DFT results

Cs₂SrEuBi₂ (P4̄m2) by r2SCAN+rVV10 -> electron effective mass in the ab plane 0.23 m_0, conduction-band effective mass along c 0.30 m_0
Ag₂InGaTe₄ (I4̄) by r2SCAN+rVV10 -> electron effective mass in the ab plane 0.087 m_0, conduction-band effective mass along c 0.082 m_0
C₁₅H₁₅NO₂ (P1̄) by r2SCAN+rVV10 -> electron effective mass along an axis tilted 7 degrees from [011] 2.9 m_0, electron effective mass at 17° from the normal to the bc plane 5.0 m_0, electron effective mass along an axis tilted 19 degrees from [011̄] 31 m_0
La2AuInSe5 (Cmc21) by r2SCAN+rVV10 -> me* along a 0.24 m_0, electron effective mass along the b axis 0.34 m_0, conduction-band effective mass along c 0.40 m_0
NiFeTa₄O₁₂ (Cmmm) by r2SCAN+U -> conduction-band effective mass along c 1.1 m_0, electron effective mass along the b axis 1.8 m_0, me* along a 8.0 m_0
YMn2AlO2(BO3)2 (Pc) by r2SCAN+U -> me* (2° from [100]) 0.42 m_0, electron effective mass at 2° from c* 0.60 m_0, electron effective mass along the b axis 0.61 m_0
ErBiCl₆ (C2) by r2SCAN+rVV10 -> electron effective mass along the b axis 3.8 m_0, me* along a 4.4 m_0, effective mass of electrons along the ab-plane normal 16 m_0
Cs₃HoSb₂ (Ibam) by r2SCAN+rVV10 -> me* along a 0.41 m_0, electron effective mass along the b axis 0.58 m_0, conduction-band effective mass along c 0.64 m_0
CoGeTe (Pbca) by DFT (r2SCAN) -> me* along a 0.43 m_0, electron effective mass along the b axis 0.95 m_0, conduction-band effective mass along c 2.6 m_0
LaAcAs₂ (R3̄m) by r2SCAN+rVV10 -> electron effective mass in the ab plane 0.17 m_0, conduction-band effective mass along c 0.16 m_0
Rb₂WF₈ (Imm2) by DFT (r2SCAN) -> conduction-band effective mass along c 8.7 m_0, me* along a 23 m_0
ZnCrO₄ (C2/m) by DFT (r2SCAN) -> electron effective mass along an axis tilted 21 degrees from [101̄] 2.9 m_0, electron effective mass along the b axis 3.1 m_0, conduction-band effective mass along the [101] axis 14 m_0
Cs₂Hg₃Cl₈ (C2/m) by r2SCAN+rVV10 -> electron effective mass at 18° from c* 0.66 m_0, electron effective mass along the b axis 0.71 m_0, me* (18° from [100]) 0.86 m_0
Sr₂YInS₅ (Cmc2₁) by DFT (r2SCAN) -> me* along a 0.25 m_0, conduction-band effective mass along c 0.41 m_0, electron effective mass along the b axis 1.1 m_0
AgCrF4 (P21/c) by r2SCAN+U -> electron effective mass along the b axis 1.6 m_0, conduction-band effective mass along c 1.7 m_0
orthorhombic Ba(H₂PO₄)₂ by DFT (r2SCAN) -> me* along a 0.50 m_0, electron effective mass along the b axis 0.51 m_0, conduction-band effective mass along c 0.53 m_0